DFT results

PBE0 gives a neutral Cu_i center in Cu2Sr5O8 [#139] (45 atoms per supercell) a theoretical widest gap near the Fermi level of 2.099 eV, a theoretical gap between filled and empty levels of 2.099 eV, a net spin moment of the cell of 1 μB and a largest spin moment on one atom of 0.653 μB. DFT-HSE06 gives a neutral Vac_Rb center in RbBrCl2 [#194] (32 atoms per supercell) a theoretical widest gap near the Fermi level of 3.686 eV, a theoretical gap between filled and empty levels of 0.000 eV, a net spin moment of the cell of 1 μB and a largest spin moment on one atom of 0.050 μB. r2SCAN+rVV10 gives a Mn_V center (site 1 of 2) in MoNbV2Te8 [#25] (on 1 of 4 sublattice sites) (remark: doubtful: two programs disagree under rVV10) a density of states within about 0.4 eV of the Fermi level of 0.442 states/eV per atom, a spin polarisation near the Fermi level of 23.38 % and a net spin moment of the cell of 7.046 μB. DFT (LDA) predicts that an In2Hf6N(0001) slab [#164] (10.2-Å-thick slab) (remark: doubtful: it includes the strain energy of another functional's geometry) has a surface energy of 1.99 J/m². optB86b-vdW predicts that Rh8Sn [I4/mmm] has a density of states within about 0.2 eV of the Fermi level of 1.605 states/eV per atom. HSE06+D3(BJ) predicts that Ta2CSeTe [#156] has a density of states within about 0.4 eV of the Fermi level of 0.174 states/eV per atom. r2SCAN+SOC predicts that a neutral Vac_Sc center in Rh6ZrSc [#123] (32 atoms per supercell) has a density of states within about 0.4 eV of the Fermi level of 0.892 states/eV per atom. HSE12 predicts that the (010) surface of Ga2AlAsSe3 [Cm] (5.8 Å film) (remark: doubtful: the cell's symmetry or starting geometry may have kept it from a lower structure) has a theoretical smallest direct gap of 1.637 eV. DFT-PBEsol predicts that a tetragonal MoBaO4(001) slab (6.3-Å-thick slab) has a surface energy of 0.36 J/m². PET-OMat-S (machine-learned potential) gives Hg4CdS2Se3 [#119] a bulk modulus of 44 GPa. PET-MAD-S 1.6 (machine-learned potential) gives W substituting for Ta in TaFeRhZn [F-43m] (1 in 8) a substitution energy of 1.20 eV. r2SCAN+SOC gives an Al2Y6N(111) slab [#225] (11.0-Å-thick slab) (remark: doubtful: it includes the strain energy of another functional's geometry) a surface energy of 1.10 J/m². DFT (LDA) gives a neutral O_i center in AsP [#156] (36 atoms per supercell) a density of states within about 0.4 eV of the Fermi level of 0.192 states/eV per atom. HISS gives the (010) surface of Ag2SnTe3 [Fdd2] (6.8 Å film) an ionization energy of 5.42 eV. DFT-HSE06 predicts that a GaAg2SrSi(100) slab [#107] (8.9-Å-thick slab) (remark: doubtful: it includes the strain energy of another functional's geometry) has a surface energy of 0.86 J/m². PET-OMat-S (machine-learned potential) gives the (110) surface of LaYPdCu [F-43m] (10.0 Å film) a surface energy of 0.65 J/m². DFT-HSE06 gives a Re_Ag center in chalcopyrite GaAgSe2 (with 12.5% rhenium) a theoretical gap between filled and empty levels of 0.000 eV. DFT-PBEsol predicts that a neutral Mo vacancy (site 1 of 2) in Mo2Ru3Co3 [P-6m2] (24-atom cell, from the pure elements) (remark: doubtful: the cells may be in different spin or electronic states, so their differences needn't come from the stated change) has a formation energy of 3.91 eV. DFT-PBEsol gives Mn2Se3 [#148] a volume of 17.7 Å³ per atom. mBEEF predicts that the (010) surface of Na2ZrSe3 [C2/m] (12.0 Å film) (remark: doubtful: it includes the strain energy of another functional's geometry) has a surface energy of 0.67 J/m². HISS gives a neutral Sn-on-Se antisite (next to 6 Sn) in CdSn3Se4 [R-3m] (32-atom cell) a theoretical gap between filled and empty levels of 0.000 eV. DFT-PBEsol gives Ta4FeP [P4/mcc] a density of states within about 0.4 eV of the Fermi level of 0.847 states/eV per atom. DFT-r2SCAN gives MoZrTi2C4 [#160] a density of states within about 0.4 eV of the Fermi level of 0.265 states/eV per atom. DFT-HSE06 predicts that a 2D form of NiCo3O8 [#166] (2L) has a largest spin moment on one atom of 1.066 μB.